## Ti2PBi (P63/mmc)
DFT (PBEsol) results
remark: without LO-TO splitting
highest zone-center phonon: 422 cm⁻¹

## LiNbCoAl (No. 216)
PET-OMat-S (machine-learned potential) results
remark: without LO-TO splitting
highest zone-center phonon: 480 cm⁻¹